Crystal; Symmetry; Theory; Result
Am4S7; P-42m, No. 111; HSE; calculated band gap 0.00 eV
K3Ca2MoO6; C2/m; r²SCAN+U; conduction-band effective mass 8.50 m₀
LiEu3S4O16; Pm, No. 6; r²SCAN; atomic volume 12.3 Å³/atom
Al3Co2La5; Cmcm, No. 63; r²SCAN; "per-atom electron population of the occupied Al(3p) states 2.1; centre of gravity of the occupied Al 3p states with respect to the Fermi energy -1.69 eV"